DFT results

rhombohedral Mn2Ba3O8 (space group #166) by HISS → calculated band gap Eg 4.26 eV